formula  space group  method  result
GeNb$_2$GaSb$_2$  P-4m2  HSE  density of states within about 0.4 eV of the Fermi energy 0.307 states/eV per atom; maximum zone-centre phonon frequency ω$_{max}$ of the modelled cell 260.5 cm-1
HfPdSi  P-6m2  DFT-LDA  density of states within about 0.4 eV of the Fermi energy 0.383 states/eV per atom
Ta4Nb2Mo3W3  I4/mmm  r²SCAN  density of states within about 0.4 eV of the Fermi energy 0.732 states/eV per atom; maximum zone-centre phonon frequency ω$_{max}$ of the modelled cell 248.3 cm-1; mixing enthalpy with respect to P4/mmm Ta$_2$NbMo$_3$ and P4/mmm Ta$_2$NbW$_3$ 1.522 meV atom⁻¹
Fe₂Co₄NiPtB₄  Amm2  DFT-LDA  density of states within about 0.4 eV of the Fermi energy 0.974 states/eV per atom; spin polarization P close to the Fermi level -45.50 %; maximum spin magnetic moment on a single atom 2.105 μB